| crystal | space group | case | method | median free path (heat carriers) [nm] | median speed (heat carriers) [km/s] | median lifetime (heat carriers) [ps] |
|---|---|---|---|---|---|---|
| Sr3BiN | P63/mmc | at 300 K | r2SCAN+rVV10 | 17 | 2.2 | 6.5 |
| Pa3Cs4O10 | I4/mmm | T = 300 K | r2SCAN meta-GGA | 13 | 2.3 | 7.5 |